{"formula": "Hg0.6875Zn0.3125Se0.25Te0.75/Zn0.125Cd0.875Se0.375Te0.625 on CdTe(001)", "xc": "HSE06 + SOC", "remark": "a layer has next to no gap", "electron barrier from the first layer into the second [eV]": 0.615, "hole barrier from the first layer into the second [eV]": 0.397, "computed first layer's gap [eV]": 0.0489, "computed second layer's gap [eV]": 1.06}
{"formula": "InSe(0001) (P-6m2)/ScVO4(100) (I41/amd) interface", "xc": "r2SCAN+rVV10", "work of separation [J/m²]": 0.252, "shortest distance across [Å]": 3.17, "interface dipole [eV]": 0.0761}
{"formula": "BN(0001) (P63/mmc)/Ba2ZrS4(101) (I4/mmm) interface", "xc": "r2SCAN+rVV10", "work of separation [J/m²]": 0.321, "shortest distance across [Å]": 3.07, "interface dipole [eV]": -0.240}
{"formula": "PbSe(110) (Fm-3m)/As2Te3(201) (C2/m) interface", "xc": "r2SCAN+rVV10", "work of separation [J/m²]": 0.371, "shortest distance across [Å]": 3.24, "interface dipole [eV]": 0.118}
{"formula": "Ta4Co5Si3", "sg": "Amm2", "xc": "DFT (r2SCAN)", "density [g/cm³]": 12.09, "energy above competing phases [meV/atom]": 48, "cohesive energy [eV/atom]": 6.28, "states at Fermi level [per eV per atom]": 0.66}
{"formula": "Ta3Re3Co2B", "sg": "P-62m", "xc": "DFT (r2SCAN)", "largest atomic moment [μB]": 1.06, "magnetisation [T]": 0.00, "size of the spin polarisation at Fermi level [%]": 0.00, "lead of parallel spins over the best other order [meV per magnetic atom]": -43}
{"formula": "interface of InGaAs (62.5% In) with InP, strained to InP (001)", "xc": "HSE06 + SOC", "electron barrier from the first layer into the second [eV]": 0.377, "hole barrier from the first layer into the second [eV]": 0.472, "computed first layer's gap [eV]": 0.536, "computed second layer's gap [eV]": 1.38}
{"formula": "Fm-3m LiI(110) on I-42d CuInTe2(110), fit 2", "xc": "r2SCAN+rVV10 with HSE06 band edges", "valence offset (film less substrate) [eV]": -1.71, "conduction offset (film less substrate) [eV]": 2.43}
{"formula": "film of MoS2(0001) (P63/mmc) on Bi2GeTe4(0001) (R-3m)", "xc": "r2SCAN+rVV10 with HSE06 band edges", "valence offset (film less substrate) [eV]": -0.562, "conduction offset (film less substrate) [eV]": 0.541}
{"formula": "PtSeS on ZrSSe", "xc": "r2SCAN+rVV10", "binding energy [meV/Å²]": 14.4, "spacing [Å]": 3.34, "interface dipole [eV]": 0.00954}
{"formula": "LuBN2", "sg": "R-3c", "xc": "DFT (r2SCAN)", "shear modulus [GPa]": 93, "Young's modulus [GPa]": 239}
{"formula": "TlBr(100) (Pm-3m)/CaCd2Sb2(0001) (P-3m1) interface", "xc": "r2SCAN+rVV10", "work of separation [J/m²]": 0.378, "shortest distance across [Å]": 2.80, "interface dipole [eV]": -0.655}
{"formula": "Al(111) (Fm-3m)/BaPdS2(110) (Cmcm) interface, lattice match 2", "xc": "r2SCAN+rVV10", "shortest distance across [Å]": 2.38, "interface dipole [eV]": 0.961}
{"formula": "Sc2C(0001) (P-3m1) on a BaTiSi3O9(0001) (P-6c2) substrate", "xc": "r2SCAN+rVV10 with HSE06 band edges", "remark": "this method failed a lab check: a barrier's change between two metals on one substrate", "electron barrier [eV]": 0.567, "hole barrier [eV]": 4.50}
{"formula": "Ge/GaAs0.625P0.375 on GaAs(110)", "xc": "HSE06 + SOC", "remark": "this method failed a lab check: barrier for electrons", "electron barrier from the first layer into the second [eV]": 0.142}
{"formula": "C(0001) (P63/mmc) on a KH(100) (Fm-3m) substrate", "xc": "r2SCAN+rVV10 with HSE06 band edges", "remark": "this method failed a lab check: a barrier's change between two metals on one substrate", "electron barrier [eV]": 3.97, "hole barrier [eV]": 0.540}
{"formula": "Fm-3m LaTe(100) on Ia-3 Sc2O3(100)", "xc": "r2SCAN+rVV10", "shortest distance across [Å]": 2.28, "interface dipole [eV]": 1.94}
{"formula": "Fm-3m Xe(111) on P-3m1 SrMg2As2(0001), fit 3", "xc": "r2SCAN+rVV10 with HSE06 band edges", "valence offset (film less substrate) [eV]": -4.16, "conduction offset (film less substrate) [eV]": 0.955}
{"formula": "Ta2Ni3Ge", "sg": "P63/mmc", "xc": "DFT (r2SCAN)", "volume [Å³/atom]": 13.2}
{"formula": "monolayer Sb2Te3/PdTe2", "xc": "r2SCAN+rVV10 with HSE06 band edges", "remark": "this method failed a lab check: a barrier's change between two contacts, against spectra", "electron barrier [eV]": 0.0971, "hole barrier [eV]": 0.637}
{"formula": "Fm-3m CaF2(111) on Pm-3m KMgF3(100)", "xc": "r2SCAN+rVV10", "work of separation [J/m²]": 0.497, "shortest distance across [Å]": 2.06, "interface dipole [eV]": -0.190}
{"formula": "SnSe2(0001) (P-3m1)/BiO2(111) (C2/c) interface", "xc": "r2SCAN+rVV10", "work of separation [J/m²]": 0.481, "shortest distance across [Å]": 1.75, "interface dipole [eV]": -0.995}
{"formula": "W(111) (Im-3m)/BaF2(111) (Fm-3m) interface", "xc": "r2SCAN+rVV10", "remark": "this method failed a lab check: work of separation", "work of separation [J/m²]": 1.47}
{"formula": "Pt(100) (Fm-3m)/YInO3(10-10) (P63cm) interface", "xc": "r2SCAN+rVV10", "shortest distance across [Å]": 2.05, "interface dipole [eV]": 1.84}